alpha-quartz SiO2 (P3221), F on O's site next to interstitial H, net spin 0 μB at charge +2 and 1 μB at charge +1, in a metastable form at charge +1; DD-r²SCAN (remark: one charge is never the lowest (negative U); the pair isn't bound at some charges); transition level above valence band (+2/+1): 6.47 eV; transition level below conduction band (+2/+1): 4.11 eV
alpha-Al2O3 (R-3c), As on O's site, net spin 0 μB at charge +5 and 1 μB at charge +4; HSE06 (remark: it has rearranged away from the named sites; an unsure charge correction); transition level above valence band (+5/+4): 2.20 eV; transition level below conduction band (+5/+4): 5.92 eV
HfZrO4 (Pc), Ta on Hf's site, net spin 1 μB at charge 0 and 2 μB at charge -1; r2SCAN (remark: this method missed its lab check); transition level above valence band (0/-1): 4.22 eV; transition level below conduction band (0/-1): 0.25 eV
4H-SiC, Cl–As complex (Cl_C–As_Si), on the hexagonal site of C and the hexagonal site of Si, net spin 0 μB at charge 0 and 1 μB at charge -1; r2SCAN (remark: depends on the cell's size; one charge would lose its carrier to a band; this method missed its lab check); transition level above valence band (0/-1): 2.62 eV; transition level below conduction band (0/-1): -0.02 eV
AlN, vacancy–B complex (V_N–B_Al), net spin 0 μB at charge +1 and 1 μB at charge 0; r2SCAN (remark: this method missed its lab check); transition level above valence band (+1/0): 3.97 eV; transition level below conduction band (+1/0): 0.94 eV
Dy<sub>2</sub>O<sub>3</sub> (Ia-3), Pb substituting for Dy, site 8a, first coordination shell 6 × O, average site–O distance 2.28 Å; r²SCAN with HSE06 band edges (remark: spin-orbit coupling matters here, and is left out; a charge may not be stable; the host's gap may be too narrow; this method missed its lab check; 4f levels left out); transition level above valence band (-1/-2): 5.38 eV; transition level below conduction band (-1/-2): 0.08 eV
m-HfO2, Sn–La complex (Sn_Hf–La_Hf), in its lowest form at each charge; DD-r²SCAN (remark: the pair may not be bound; its two charges lie on unlike sites or axes; not checked against measurements); transition level above valence band (-1/-3): 5.40 eV; pressure coefficient of the transition level's height above the valence band (-1/-3): 63 meV/GPa; pressure coefficient of the transition level's depth below the conduction band (-1/-3): -55 meV/GPa
GaN, Sn–S complex (Sn_Ga–S_N), net spin 0 μB at charge +2 and 1 μB at charge +1, in a metastable form at charge +2; HSE06 (remark: the pair isn't bound at some charges); transition level above valence band (+2/+1): 2.98 eV; transition level below conduction band (+2/+1): 0.23 eV
InAl3P4 (P-43m), Fe on In's site, an ordered alloy; HSE06 (remark: less sure for a partly filled d or f shell; the host's gap may be too narrow; this method missed its lab check); transition level above valence band (0/-1): 1.02 eV; transition level below conduction band (0/-1): 1.39 eV
antimonselite (Sb2Se3), As at an interstitial site (As_i); HSE06 (remark: a lower state may be missing; this method missed its lab check); transition level above valence band (+3/+1): 0.72 eV; transition level below conduction band (+3/+1): 0.72 eV; transition level above valence band (+1/-1): 0.89 eV; transition level below conduction band (+1/-1): 0.55 eV
A-La2O3, substitutional Cr impurity at the La site (Cr_La), net spin 2 μB at charge +1 and 3 μB at charge 0; HISS (remark: this method missed its lab check); transition level above valence band (+1/0): 3.01 eV; transition level below conduction band (+1/0): 2.88 eV
monoclinic ZrO2 (P2_1/c), La–Ge complex (La_Zr–Ge_Zr), in its lowest form at each charge; r2SCAN (remark: the pair may not be bound; its two charges lie on unlike sites or axes; not checked against measurements); transition level above valence band (-1/-3): 3.43 eV; pressure coefficient of the transition level's height above the valence band (-1/-3): 62 meV/GPa; pressure coefficient of the transition level's depth below the conduction band (-1/-3): -61 meV/GPa
rhombohedral YOF (R-3m), substitutional Ir impurity at the Y site (Ir_Y); DD-RSH-CAM (remark: spin-orbit coupling matters here, and is left out; less sure for a partly filled d or f shell; the host's gap may be too wide); transition level above valence band (+2/0): 3.42 eV; transition level below conduction band (+2/0): 5.10 eV; transition level above valence band (0/-1): 4.25 eV; transition level below conduction band (0/-1): 4.27 eV; transition level above valence band (-1/-2): 5.18 eV; transition level below conduction band (-1/-2): 3.34 eV
ordered inverse spinel Zn2SnO4 (P4_122), substitutional Ni impurity at the Sn site (Ni_Sn); DD-RSH-CAM (remark: less sure for a partly filled d or f shell; a charge may not be stable; the host's gap may be too wide; this method missed its lab check); transition level above valence band (0/-1): 2.03 eV; transition level below conduction band (0/-1): 2.75 eV
rhombohedral LaAlO3 (R-3c), Bi on Al's site, net spin 1 μB at charge +1 and 0 μB at charge 0; HSE06 (remark: one charge is never the lowest (negative U)); transition level above valence band (+1/0): 2.82 eV; transition level below conduction band (+1/0): 2.64 eV
Si, Cl–C complex (Cl_i–C_Si), net spin 0 μB at charge +1 and 1 μB at charge 0; DD-r²SCAN; transition level above valence band (+1/0): 0.86 eV; transition level below conduction band (+1/0): 0.29 eV
ordered Mg0.25Zn0.75Se (P-43m), substitutional Ti impurity at the Zn site (Ti_Zn), an ordered alloy; G0W0 from r²SCAN + r²SCAN relaxation energies (remark: less sure for a partly filled d or f shell; the host's gap may be too narrow; not converged with the cell's size; not checked against measurements); transition level above valence band (+2/+1): 1.04 eV